First-principles data

[HSE06 (partly with r2SCAN force constants) + T-matrix and Boltzmann transport] monoclinic HfO2 (space group P21/c), B on Hf's site, charge +3, B relaxed off the site, like an interstitial beside a vacancy, no free-carrier scattering, 1e20 defects/cm³, axes a < b < c (remark: the same calculation in r2SCAN missed its lab check on dopants that give free carriers; the defect's scattering is probably a little low; the host's anharmonic force constants fit less well than usual): lattice thermal conductivity at 300 K (along a) = 9.36 W/(m K), lattice thermal conductivity at 300 K (along b) = 9.55 W/(m K), lattice thermal conductivity at 300 K (perpendicular to a and b) = 8.13 W/(m K)
[r2SCAN + T-matrix and Boltzmann transport] beta-Ga2O3 (space group C2/m), C on O's site, threefold (two tetrahedral Ga neighbors) O site, charge -1, 1 unpaired electron, no free-carrier scattering, 1e20 defects/cm³, averaged over directions (remark: this method missed its lab check on dopants that give free carriers; the defect's scattering is probably a little low; leaves out scattering by the defect's spin or reorientation): lattice thermal conductivity at 300 K (free paths limited by boundaries to 20 nm) = 5.81 W/(m K), lattice thermal conductivity at 300 K (free paths limited by boundaries to 100 nm) = 9.53 W/(m K), lattice thermal conductivity at 300 K (free paths limited by boundaries to 1000 nm) = 14.5 W/(m K)